## monoclinic SnGe4STe4 (Cm), neutral missing tellurium atom (site 4 of 4), pure-element reservoirs, 30-atom supercell
RPBE results
formation enthalpy: 2.34 eV

## YAgTe2 (P-421m), (100) surface, 3.5 Å film
DFT (LDA) results
electron affinity (EA): 4.29 eV

## trigonal AuCoAs2(11-20) slab (P-3m1), thickness t = 3.8 Å
DFT-r2SCAN results
calculated E_gap: 0.00 eV

## Nb4As3P (Cm)
DFT-PBEsol results
calculated E_gap: 0.00 eV

## zinc-blende GaP (F-43m), neutral missing phosphorus atom, 32-atom supercell
PBE+D3(BJ) results
remark: doubtful
net spin magnetisation per cell: 0.313 μB
highest spin moment of any atom: 0.038 μB

## Hf4AlN3 (P63/mmc), C substituting for N (site 1 of 2), 16.7% C
SCAN results
density of states N(E) averaged over approximately EF ± 0.4 eV: 0.229 states/eV per atom

## alpha-Ge3N4, carbon replacing nitrogen (site 2 of 4), site fraction 1/16
DFT (LDA) results
remark: doubtful
net spin magnetisation per cell: 0.333 μB
highest spin moment of any atom: 0.146 μB

## 2H-CuGaO2(11-20) slab (P63/mmc), thickness t = 4.5 Å
DFT-PBEsol results
surface formation energy: 1.14 J/m²

## monoclinic W4Se3Te5 (Pm)
r2SCAN+rVV10 results
density of states N(E) averaged over approximately EF ± 0.4 eV: 0.215 states/eV per atom

## orthorhombic CdMgSe2 (Pmc21)
DFT-PBEsol results
formation enthalpy: -0.89 eV atom⁻¹

## monoclinic ZrTiGe2Si2 (C2)
PET-OMAD-S (machine-learned potential) results
lowest optical phonon frequency at Γ (imaginary shown as negative): 110.2 cm^-1

## orthorhombic GeSi3(110) slab (Cmcm), hydrogen-terminated film, 19.0 Å thick
DFT-PBE results
calculated minimum direct band gap: 0.850 eV